DFT results

At the rMS-RPBEl level, LiLa₂CuO₂S₂ in #115 shows a ΔEf of -2.21 eV/atom.
According to MS1, LaRuGe in #194 (remark: doubtful: it includes the strain energy of another functional's geometry) has a ΔEf of -0.57 eV/atom.
According to vdW-DF-C09, ZnIn4P4S in R3m (remark: doubtful: it includes the strain energy of another functional's geometry) has a ΔEf of -0.28 eV/atom.
According to PET-OMat-S (machine-learned potential), Hf₄Cr in #87 has a ΔEf of 0.09 eV/atom.
At the optB88-vdW level, HfZrGe₂ in #123 (remark: doubtful: it includes the strain energy of another functional's geometry) shows a ΔEf of -0.66 eV/atom.
According to RPA@r²SCAN, NaTaO₂ in #194 has a ΔEf of -2.43 eV/atom.
According to MACE-MPA-0 (machine-learned potential), LaSn₂Sb in #123 has a ΔEf of -0.61 eV/atom.
According to DFT-HSE06, CePdAs in P63/mmc has a ΔEf of -1.73 eV/atom.
According to r²SCAN+rVV10, ScMg₃ in #194 has a ΔEf of -0.04 eV/atom.
At the DFT (LDA) level, Pb2SiGe3 in Imm2 (remark: doubtful: it includes the strain energy of another functional's geometry) shows a ΔEf of 0.25 eV/atom.
At the DFT-r2SCAN level, Al₈P₇As in #156 shows a ΔEf of -0.73 eV/atom.
At the optPBE-vdW level, Nb₃Pd in #223 shows a ΔEf of -0.15 eV/atom.
According to r²SCAN+D3(BJ), CdZn₇S₈ in #156 has a ΔEf of -0.99 eV/atom.
According to DFT-r2SCAN, NaInGeO₄ in #82 has a ΔEf of -1.76 eV/atom.
According to DFT-r2SCAN, In₃AlP₃As in #38 has a ΔEf of -0.45 eV/atom.
According to DFT-r2SCAN, Na₂ZnGeS₃Te in #8 has a ΔEf of -0.83 eV/atom.
According to DFT-PBEsol, Zr₃Nb₅Pd₂ in #38 has a ΔEf of -0.12 eV/atom.
At the DFT-r2SCAN level, Mg₂ScPd₂ in #12 shows a ΔEf of -0.63 eV/atom.
At the PET-MAD-S 1.6 (machine-learned potential) level, silver aluminum diselenide (AgAlSe₂) in #31 shows a ΔEf of -0.63 eV/atom.
According to r²SCAN+D3(BJ), KH₂I in #59 has a ΔEf of -0.92 eV/atom.
At the RPA@r²SCAN level, Ni₄Al₃Ge in #229 shows a ΔEf of -0.48 eV/atom.
At the mBEEF level, Ba₂HgSOBr₂ in #8 shows a ΔEf of -2.03 eV/atom.
At the LAK level, Rb₂SnCl₂Br₄ in #12 (remark: doubtful: it includes the strain energy of another functional's geometry) shows a ΔEf of -1.64 eV/atom.
According to LAK, Hf₂TiNbGe₂ in #115 (remark: doubtful: it includes the strain energy of another functional's geometry) has a ΔEf of -0.65 eV/atom.